Computed values

amorphous Si₃N₄ with 4.3 NH₂ and 4.3 NH per 100 Å² of surface, reaction RuO4 → RuO4* (in which the surface's Si-N bond parts), A = 1.16 nm², P = 10 Pa / transition-state theory on r2SCAN+rVV10 (remark: this method missed its lab check on sticking probabilities; an electron probably moves on adsorption; an unconfirmed saddle; its edge-sharing tetrahedra may be unusually reactive; its electronic state is in doubt; one patch of a glass that a learned potential made; the slab has a lower form; with estimated vibrations) / log10 of the site-normalized net reaction rate in s⁻¹ at 150 °C, with competing channels neglected -6.1 / log10 of the site-normalized net reaction rate in s⁻¹ at 250 °C, with competing channels neglected -5.0 / log10 of the site-normalized net reaction rate in s⁻¹ at 350 °C, with competing channels neglected -4.2 / log10 of the site-normalized net reaction rate in s⁻¹ at 450 °C, with competing channels neglected -3.7